Crystal  Space group  Functional  Remark  ΔEf [eV atom⁻¹]
Ca2 Ge4 In1 La2 Sn1  P2/m  GGA-PBEsol  -  -0.73
germylrubidium  P2_1/m  HSE  -  -0.15
Ba2La2SbAs  Cmcm  vdW-DF3-opt2  -  -0.95
Al5 Co2 Rh2 Ru1  Cm  r2SCAN+rVV10  doubtful: it includes the strain energy of another functional's geometry  -0.84
As1 Bi2 La4 N2  C2/m  r²SCAN  -  -1.38
Ca2HfIr3  P63/mmc  GGA-PBEsol  -  -0.57
zinc orthovanadate  Cmce  mBEEF  doubtful: it includes the strain energy of another functional's geometry  -2.11
CsKSnF6  P3m1  DFT-LDA  -  -2.95